Calculated properties

crystal & space group & system & functional & remark & result \\
\hline
In5AlAs3Sb3 & Amm2 & - & SOGGA11 & - & density of states within about 0.4 eV of the Fermi level 0.346 states/eV per atom \\
orthorhombic V5Tl & Cmmm & - & DFT (PBEsol) & - & density of states within about 0.4 eV of the Fermi level 0.914 states/eV per atom \\
tetragonal Fe3Co4Pt & I4/mmm & neutral antisite Fe on the Co sublattice, 32-atom supercell & vdW-DF2 & - & density of states within about 0.4 eV of the Fermi level 0.935 states/eV per atom; spin polarisation near the Fermi level -46.96 %; net spin moment of the cell 60.57 μB; largest spin moment on one atom 2.739 μB \\
rhombohedral PtAgF6 & R-3 & - & r2SCAN meta-GGA & - & density of states within about 0.4 eV of the Fermi level 0.703 states/eV per atom \\
tetragonal Hf3RhCo2 & P4/mmm & substitutional Fe on the Co site, on 1 of 8 sublattice sites & MVS & - & density of states within about 0.4 eV of the Fermi level 0.594 states/eV per atom; spin polarisation near the Fermi level 31.96 % \\
trigonal Pd2Ge & P31m & substitutional As on the Ge site (site 2 of 2), on 1 of 9 sublattice sites & r2SCAN meta-GGA & - & density of states within about 0.4 eV of the Fermi level 0.209 states/eV per atom \\
ZrSnSe4 & Pmn21 & - & r²SCAN+D3(BJ) & - & density of states within about 0.4 eV of the Fermi level 0.227 states/eV per atom \\
rhombohedral MgZr3Rh4 & R-3m & - & rMS-RPBEl & - & density of states within about 0.4 eV of the Fermi level 0.747 states/eV per atom \\
orthorhombic NbRh & Pmma & substitutional Au on the Rh site (site 1 of 2), on 1 of 12 sublattice sites & HISS & - & density of states within about 0.4 eV of the Fermi level 0.636 states/eV per atom \\
hexagonal Ti4ZnN3 & P63/mmc & substitutional Bi on the Ti site (6-fold site), with 3.12% bismuth & r²SCAN+SOC & - & density of states within about 0.4 eV of the Fermi level 0.456 states/eV per atom \\
trigonal TiTa2Mo6 & P-31m & substitutional Ag on the Mo site, on 1 of 18 sublattice sites & TM & - & density of states within about 0.4 eV of the Fermi level 0.759 states/eV per atom \\
tetragonal MnNiZn4Cd2 & P4/mmm & - & DFT (PBEsol) & - & density of states within about 0.4 eV of the Fermi level 0.409 states/eV per atom; spin polarisation near the Fermi level -16.22 %; largest spin moment on one atom 3.218 μB; energy of mixing from MnNiZn6 and MnNiCd6 in the P4/mmm structure 67.78 meV/atom \\
La2Pd3ZnGe4 & C222 & - & HSEsol & - & density of states within about 0.4 eV of the Fermi level 0.330 states/eV per atom \\
monoclinic Cu4Zn8Sn & C2/m & substitutional Hg on the Zn site (14-fold site), on 1 of 16 sublattice sites & DFT (PBEsol) & - & density of states within about 0.4 eV of the Fermi level 0.292 states/eV per atom \\
B2 iron monosilicide & - & - & r2SCAN meta-GGA & - & density of states within about 0.4 eV of the Fermi level 0.479 states/eV per atom \\
full-Heusler TiNi2Sn & - & - & LDA (VWN) & - & density of states within about 0.4 eV of the Fermi level 0.674 states/eV per atom \\
rhombohedral Hf8C4N & R-3m & - & HSE06 hybrid DFT & - & density of states within about 0.4 eV of the Fermi level 0.277 states/eV per atom \\
AgGa7 & Fm-3m & neutral Ag-on-Ga antisite (next to 2 Ag and 10 Ga), 32-atom cell & r2SCAN meta-GGA & doubtful & density of states within about 0.4 eV of the Fermi level 0.337 states/eV per atom \\
TiTaSn4 & I4/mcm & - & HSE06 hybrid DFT & - & density of states within about 0.4 eV of the Fermi level 0.430 states/eV per atom \\
L12 Pt3Sn & Pm-3m & substitutional Ni on the Sn site, on 1 of 8 sublattice sites & LDA (VWN) & - & density of states within about 0.4 eV of the Fermi level 0.633 states/eV per atom; spin polarisation near the Fermi level -21.23 %; largest spin moment on one atom 0.961 μB \\
Y2Sb & I4/mmm & - & DFT (PBEsol) & - & density of states within about 0.4 eV of the Fermi level 1.033 states/eV per atom \\
monoclinic AgSbSe3 & C2/m & neutral antisite Se on the Ag sublattice, 30-atom supercell & r²SCAN+D3(BJ) & - & density of states within about 0.4 eV of the Fermi level 0.405 states/eV per atom \\
ZrReSe4 & P-1 & - & HSE06+D3(BJ) & - & density of states within about 0.4 eV of the Fermi level 0.318 states/eV per atom \\
cubic MnCo2Al & Fm-3m & substitutional Cu on the Co site, on 1 of 16 sublattice sites & DFT (PBEsol) & - & density of states within about 0.4 eV of the Fermi level 0.597 states/eV per atom; spin polarisation near the Fermi level 52.97 %; net spin moment of the cell 33.85 μB; largest spin moment on one atom 2.702 μB \\